Simulation summary

crystal & symmetry & case & theory & remark & result \\
\hline
La$_{2}$Ir$_{3}$PtSn$_{4}$ & P$\bar{4}$m2, no. 115 & - & r2SCAN+D3(BJ)+SOC & - & D(E) averaged from about 0.4 eV below to about 0.4 eV above E$_{F}$ 0.610 states/eV per atom \\
TaSe$_{3}$ & P2$_{1}$/m, no. 11 & - & TM & - & D(E) averaged from about 0.4 eV below to about 0.4 eV above E$_{F}$ 0.189 states/eV per atom \\
Pt2B & P63/mmc & V substituting for Pt, 1 in 16 & HSE06 & - & D(E) averaged from about 0.4 eV below to about 0.4 eV above E$_{F}$ 0.357 states/eV per atom; spin polarization P close to the Fermi level 8.43 %; total spin moment m$_{s}$ of the cell 2.636 μ_B; maximum local spin moment 2.217 μ_B \\
Zr$_{3}$NbCo$_{8}$ & R3m, no. 160 & Ta substituting for Zr (TaZr) (next to 12 Co, 1 Nb and 3 Zr), with 16.7% tantalum & HSE06 & doubtful: the cells may differ in a second way, such as a distortion that only some of them made, so their differences needn't come from the stated change & D(E) averaged from about 0.4 eV below to about 0.4 eV above E$_{F}$ 0.796 states/eV per atom \\
MnNi$_{3}$S$_{4}$ & P$\bar{4}$3m, no. 215 & - & r2SCAN+rVV10 & - & D(E) averaged from about 0.4 eV below to about 0.4 eV above E$_{F}$ 0.566 states/eV per atom \\
Nb$_{2}$Te$_{3}$ & P2$_{1}$/m, no. 11 & neutral missing Te atom (VTe) (5-fold site), supercell of 30 atoms & PBEsol & doubtful: it relaxed to a cell whose proportions differ from the given one's by over 8% & D(E) averaged from about 0.4 eV below to about 0.4 eV above E$_{F}$ 0.525 states/eV per atom \\
MgCo$_{2}$B$_{2}$ & I4/mmm, no. 139 & - & GAM & - & D(E) averaged from about 0.4 eV below to about 0.4 eV above E$_{F}$ 0.434 states/eV per atom \\
Ta$_{2}$Si & I4/mcm, no. 140 & Pt substituting for Si (PtSi), substituted fraction x = 1/8 & r2SCAN+SOC & - & D(E) averaged from about 0.4 eV below to about 0.4 eV above E$_{F}$ 0.511 states/eV per atom \\
Ti$_{7}$WCu$_{8}$ & Amm2, no. 38 & - & HSE06 & - & D(E) averaged from about 0.4 eV below to about 0.4 eV above E$_{F}$ 0.433 states/eV per atom \\
RuIr$_{3}$ & C2/m, no. 12 & Ni substituting for Ir (NiIr) (site 3 of 3), substituted fraction x = 1/24 & r²SCAN & - & D(E) averaged from about 0.4 eV below to about 0.4 eV above E$_{F}$ 0.904 states/eV per atom \\
Rh3Cu & I4/mmm & Ag substituting for Cu, 1 in 8 & PBEsol & - & D(E) averaged from about 0.4 eV below to about 0.4 eV above E$_{F}$ 1.216 states/eV per atom \\
Cu$_{3}$In$_{2}$ & P$\bar{3}$m1, no. 164 & - & MS1 & - & D(E) averaged from about 0.4 eV below to about 0.4 eV above E$_{F}$ 0.230 states/eV per atom \\
YScAsSe & R3m, no. 160 & - & r²SCAN & - & D(E) averaged from about 0.4 eV below to about 0.4 eV above E$_{F}$ 0.459 states/eV per atom \\
Ta$_{4}$CoAl & P4/mcc, no. 124 & - & r2SCAN+rVV10 & - & D(E) averaged from about 0.4 eV below to about 0.4 eV above E$_{F}$ 0.778 states/eV per atom \\
AlB$_{2}$N$_{2}$P & P3m1, no. 156 & C substituting for P (CP) (3-fold site), with 12.5% carbon & rVV10 & doubtful: the k-mesh, or the interpolation on it, may be too coarse & D(E) averaged from about 0.4 eV below to about 0.4 eV above E$_{F}$ 0.088 states/eV per atom \\
L12 TiIr$_{3}$ & Pm$\bar{3}$m, no. 221 & - & PBEsol & - & D(E) averaged from about 0.4 eV below to about 0.4 eV above E$_{F}$ 0.719 states/eV per atom \\
ZrMnP & Pnma, no. 62 & Hf substituting for Zr (HfZr), with 25% hafnium & r²SCAN & - & D(E) averaged from about 0.4 eV below to about 0.4 eV above E$_{F}$ 0.402 states/eV per atom; spin polarization P close to the Fermi level -7.44 %; total spin moment m$_{s}$ of the cell 8.672 μ_B; maximum local spin moment 2.616 μ_B \\
Ti4CoBi2 & C2/c & neutral Co vacancy, 28-atom cell & r²SCAN & - & D(E) averaged from about 0.4 eV below to about 0.4 eV above E$_{F}$ 0.965 states/eV per atom \\
ordered Ba$_{0.5}$Sr$_{0.5}$Ge & Pmc2$_{1}$, no. 26 & Rb substituting for Ba (RbBa), substituted fraction x = 1/8 & r²SCAN & - & D(E) averaged from about 0.4 eV below to about 0.4 eV above E$_{F}$ 0.329 states/eV per atom \\
Ni$_{3}$ZnAl$_{2}$ & P4/mmm, no. 123 & Pb substituting for Al (PbAl), substituted fraction x = 1/8 & r²SCAN & - & D(E) averaged from about 0.4 eV below to about 0.4 eV above E$_{F}$ 0.486 states/eV per atom \\
HfZnAl$_{2}$ & P4/mmm, no. 123 & Cu substituting for Zn (CuZn), substituted fraction x = 1/8 & HSE06 & - & D(E) averaged from about 0.4 eV below to about 0.4 eV above E$_{F}$ 0.217 states/eV per atom \\
VCo$_{7}$ & Fm$\bar{3}$m, no. 225 & Mn substituting for vanadium ($\mathrm{Mn_{V}}$), substituted fraction x = 1/4 & AM05 & doubtful & D(E) averaged from about 0.4 eV below to about 0.4 eV above E$_{F}$ 1.287 states/eV per atom; spin polarization P close to the Fermi level -43.29 %; total spin moment m$_{s}$ of the cell 38.84 μ_B; maximum local spin moment 2.895 μ_B \\
V$_{5}$Al$_{3}$ & C2/m, no. 12 & - & HSE06 & - & D(E) averaged from about 0.4 eV below to about 0.4 eV above E$_{F}$ 0.510 states/eV per atom \\
HfCo$_{4}$Ag & F$\bar{4}$3m, no. 216 & - & AM05 & - & D(E) averaged from about 0.4 eV below to about 0.4 eV above E$_{F}$ 1.253 states/eV per atom; spin polarization P close to the Fermi level -62.18 %; maximum local spin moment 1.304 μ_B \\
La$_{2}$Rh$_{4}$ZnGe$_{3}$ & P$\bar{4}$m2, no. 115 & neutral Rh antisite on the Ge site (RhGe) (5-fold site), supercell of 30 atoms & HSE06 & - & D(E) averaged from about 0.4 eV below to about 0.4 eV above E$_{F}$ 0.444 states/eV per atom \\
Ru$_{2}$CoAl$_{3}$ & I4/mmm, no. 139 & - & WC & - & D(E) averaged from about 0.4 eV below to about 0.4 eV above E$_{F}$ 0.721 states/eV per atom \\
AuCu & R-3m & Cd substituting for Au, 1 in 16 & HSE06 & - & D(E) averaged from about 0.4 eV below to about 0.4 eV above E$_{F}$ 0.255 states/eV per atom \\
BaPtAuAs2 & Cmme & Rb substituting for Ba, 1 in 6 & PBEsol & - & D(E) averaged from about 0.4 eV below to about 0.4 eV above E$_{F}$ 0.315 states/eV per atom \\
ordered Sr$_{0.25}$Ca$_{0.75}$Zn$_{2}$ & Cm, no. 8 & neutral N at an interstitial site ($\mathrm{N_{i}}$), supercell of 36 atoms & LDA & - & D(E) averaged from about 0.4 eV below to about 0.4 eV above E$_{F}$ 0.497 states/eV per atom \\
LaIrRhSb$_{2}$ & P4/nmm, no. 129 & neutral Sb antisite on the Rh site (SbRh), supercell of 30 atoms & HISS & - & D(E) averaged from about 0.4 eV below to about 0.4 eV above E$_{F}$ 0.348 states/eV per atom \\
Y$_{5}$TiN$_{6}$ & C2/m, no. 12 & O substituting for N (ON) (site 1 of 2), substituted fraction x = 1/18 & r²SCAN & - & D(E) averaged from about 0.4 eV below to about 0.4 eV above E$_{F}$ 0.206 states/eV per atom \\
Cr$_{2}$Pd$_{3}$Pt$_{3}$ & Fmmm, no. 69 & - & HSE06 & - & D(E) averaged from about 0.4 eV below to about 0.4 eV above E$_{F}$ 0.694 states/eV per atom; spin polarization P close to the Fermi level 27.83 %; maximum local spin moment 3.477 μ_B \\